With r2SCAN on rescaled PBEsol geometries, we obtain for a freestanding [110]-oriented nanowire, 0.46 nm in diameter, of Pt (Fm-3m) (3 atoms per repeat, in a competing spin state with moments of up to 0.38 μB that sum to 0.98 μB) (remark: not checked against measurements; functionals differ widely on its moments; its moments gain little, and may vanish with more k-points; another spin state competes) a ballistic conductance per unit cross-sectional area along the wire at 300 K of 1.88 ×10¹⁵ S/m². With r2SCAN on rescaled PBEsol geometries, we obtain for a freestanding [0001]-oriented nanowire, 0.58 nm in diameter, of Co (P63/mmc) (10 atoms per repeat, in a competing spin state with moments of up to 2.08 μB that sum to 20.2 μB) (remark: not checked against measurements; a lower magnetic state may have been missed; another spin state competes) a ballistic conductance per unit cross-sectional area along the wire at 300 K of 1.54 ×10¹⁵ S/m². Calculations on a freestanding [100]-oriented nanowire, 0.8 nm in diameter, of Al3Sc (Pm-3m) (12 atoms per repeat, as Al9Sc3, in a competing spin state with moments of up to 0.07 μB that sum to 0.22 μB) with r2SCAN (remark: not checked against measurements; another spin state competes) yield a ballistic conductance per unit cross-sectional area along the wire at 300 K of 0.508 ×10¹⁵ S/m².